Calculations on the fourth transition state in the aqueous cleavage of the Si-N bond of Si(NH2)(OH)2-NHSiH3 (a cluster model of silicon nitride) by HF2⁻ with NH4⁺ (3 further explicit waters, etchant at 1 mol/L, its parts already together, associative path; at this point: Si-N breaks) with ωB97M-V/SMD//B3LYP-D4 yield a Wiberg bond order between the central Si and the leaving N of 0.21, an intrinsic atomic orbital partial charge on the central silicon atom of 1.88 e and an IAO charge on the leaving N of -0.97 e.
With r2SCAN, we obtain for P substituting for Si in ZrSiO<sub>4</sub> (zirconium orthosilicate) in I4<sub>1</sub>/amd (spin magnetic moments of 1 and 0 μB in charge states 0 and -1, respectively, metastable in charge state 0) (remark: one charge is never the lowest (negative U); it has rearranged away from the named sites; this method missed its lab check) an acceptor level (0/1−) above E<sub>v</sub> of 3.90 eV and an acceptor level (0/1−) below E<sub>c</sub> of 1.34 eV.
With HSE06, we obtain for an In antisite on the As site in CuAu-type In<sub>0.5</sub>Ga<sub>0.5</sub>As (ordered phase of the alloy, minimum-energy defect configuration at each q) (remark: not checked against measurements) a ΔE^f (q = 0, hydrostatic, ΔV/V<sub>0</sub> = -1.5%) of 64 meV, a ΔE^f (q = 0, hydrostatic, ΔV/V<sub>0</sub> = +1.5%) of -68 meV, a change in defect formation energy at -2% biaxial strain in the (001) plane for charge state 0 of -121 meV, a change in defect formation energy at +2% biaxial strain in the (001) plane for charge state 0 of 56 meV, an E<sub>form</sub>(ε = -1%) − E<sub>form</sub>(ε = 0), uniaxial σ ∥ [100] in tetragonal indexing, q = 0, lowest-energy orientation of -126 meV and an E<sub>form</sub>(ε = +1%) − E<sub>form</sub>(ε = 0), uniaxial σ ∥ [100] in tetragonal indexing, q = 0, lowest-energy orientation of -73 meV.
Calculations on gaseous GaH2(NEt2) (name: (diethylamido)dihydridogallium) with binary-encounter-Bethe (BEB) theory on G0W0 levels//ωB97X-D3(BJ) (remark: not checked against measurements) yield an electron ionization (EI) cross-section peak energy of 74 eV.